{"compound": "Cu8Al", "space_group": "I4/mmm", "method": "HSE06 hybrid DFT", "elastic constant C33 [GPa]": 167.1, "elastic constant C44 [GPa]": 81.54, "Poisson's ratio (Hill average)": 0.320, "longitudinal speed of sound in a polycrystal [km/s]": 4.940, "transverse speed of sound in a polycrystal [km/s]": 2.540, "elastic Debye temperature [K]": 367.7}
{"compound": "bismuth sulphide", "space_group": "P2₁/c, monoclinic", "measured": "Bi2S3 (Pnma): density = 6.82 g/cm³", "method": "r2SCAN+D3(BJ)", "density [g/cm³]": 6.719, "mean distance to the nearest neighbour [Å]": 2.623, "lattice constant a [Å]": 3.942, "lattice constant b [Å]": 9.706, "lattice constant c [Å]": 13.86, "β of the conventional cell [°]": 106.5}
{"compound": "ZrSn₂S₆", "space_group": "P3̄1c, trigonal", "method": "HSE06+D3(BJ)", "calculated smallest direct gap [eV]": 1.712}
{"compound": "hcp aluminium", "space_group": "P6₃/mmc, hexagonal", "system": "uniaxial strain ∥ [0001]: -0.8%", "method": "r2SCAN meta-GGA", "remark": "doubtful: the k-mesh, or the interpolation on it, may be too coarse", "lattice constant a [Å]": 2.823, "mean distance to the nearest neighbour [Å]": 2.817, "shortest distance from Al to its first shell of neighbours [Å]": 2.817, "longest distance from Al to its first shell of neighbours [Å]": 2.823, "mean transverse strain [%]": 0.078}